Computed values

When thermal ALD of Rh on Rh(211) using Rh(CH₂CHCH₂)(CO)₂ and O₂ (doses: 10 Pa for 2 s then 100 Pa for 10 s, with 5 s purges) is calculated with a mean-field microkinetic model on rev-vdW-DF2 (worse than guessing on published processes) (remark: this model missed its lab check; every site acts as a step edge in the model; the precursor already loosens a ligand as it lands; the model has no sink for the precursor's carbon, so any that stays limits growth; saturation is unsure, as dense layers rebuild the surface; self-limited growth), the net Rh growth per cycle (300 °C) is 12 atoms/nm² and the net Rh growth per cycle (400 °C) is 8.9 atoms/nm².
We ran r²SCAN+rVV10//rev-vdW-DF2 on solid Zn(C9H7N2)2 (C9H7N2 has SMILES c1ccc(-c2ccc[n-]2)nc1) (molecular crystal, space group P41212, 4 formula units per primitive cell) (remark: the same calculation in rev-vdW-DF2 missed its lab check on differences between like compounds) and found that its static sublimation energy (no vibrations) is 155.8 kJ/mol and its sublimation enthalpy at 298 K (estimated as the static energy minus 2RT) is 150.8 kJ/mol.